Er2CuGe4O12 (P-1) was studied in r2SCAN, where its elastic constant (C45) equals -11.8 GPa, its elastic constant (C46) equals 4.0 GPa and its elastic constant (C56) equals -1.1 GPa. C13H9AgN4O3 (Cc) was studied in r²SCAN+rVV10, where its elastic constant (C44) equals 6.2 GPa, its elastic constant (C55) equals 9.3 GPa, its elastic constant (C66) equals 13.2 GPa, its elastic constant (C15) equals 11.0 GPa, its elastic constant (C25) equals 3.5 GPa and its elastic constant (C35) equals 1.3 GPa. Zr3PdPt2Al3 (P-62m) was studied in r2SCAN, where its electrons per atom (filled shells, Zr 4d) equals 3.0, its band centre from the Fermi level (filled shells, Zr 4d) equals -2.77 eV, its electrons per atom (filled shells, Pd 4d) equals 9.2, its band centre from the Fermi level (filled shells, Pd 4d) equals -4.43 eV, its electrons per atom (filled shells, Pt 5d) equals 8.8 and its band centre from the Fermi level (filled shells, Pt 5d) equals -4.35 eV. AgIn2S4 (Fd-3m) was studied in r2SCAN, where its unscreened plasma energy of free electrons equals 1.99 eV, its lowest plasmon equals 1.47 eV, its width of clear window above plasmon equals 0.28 eV, its sunlight absorbed by an opaque piece equals 71 %, its daylight through a 10 nm film equals 88 % and its mean interband ε2 from 800 to 2500 nm equals 4.5.